First-principles data

[ωB97X-D3(BJ)] gas-phase insertion pathway from SnCl2 + GeH2 to Sn(GeH2Cl)Cl (remark: the bond is only partly broken in the product): charge on the tin centre in the product by Hirshfeld partitioning = 0.31 e, charge on the germanium centre in the product by Hirshfeld partitioning = 0.17 e